First-principles data

r2SCAN meta-GGA run on LaPdCuZn (R3m, #160), -1% biaxial strain parallel to (0001) finished: calculated VBM–CBM gap = 0.00 eV
PET-OMat-S (machine-learned potential) run on SrCu3 (R-3m, #166) finished: elastic stiffness constant C44 = 12.18 GPa, ν (Hill average) = 0.314, longitudinal sound velocity v_l (polycrystalline) = 3.807 km s⁻¹, transverse acoustic velocity v_T in polycrystalline form = 1.983 km s⁻¹, Debye temperature from elastic constants = 243.3 K